isolated neutral Ne–Tc atom pair, lowest state found, referenced to the free atoms; scalar-relativistic PBE0 (remark: not checked against measurements); interaction energy (1.1 Å apart): 45.32 eV; interaction energy (1.2 Å apart): 29.85 eV; interaction energy (1.3 Å apart): 19.38 eV; interaction energy (1.4 Å apart): 12.70 eV; interaction energy (1.5 Å apart): 8.496 eV; interaction energy (1.6 Å apart): 5.882 eV
gas-phase dissociation Hf(vinyl)Cl3⁻ → HfCl3 + C2H3⁻; ωB97M-V//ωB97X-D3(BJ) (remark: not checked against measurements); dissociation energy at 0 K: 3.98 eV